Calculated properties

* interstitial H in amorphous In-Ga oxide (In:Ga = 1:2), charge -1, as a hydroxyl whose O is bonded to In at 2.14 Å, In at 2.30 Å, Ga at 2.34 Å, with the next O 1.56 Å from H: DFT-r2SCAN (remark: a learned potential made the glass; this method's wavenumbers just missed their lab check) ν_O-H (harmonic) 2993 1/cm, O–H bond distance 0.998 angstrom, Bader net charge on hydrogen 0.61 e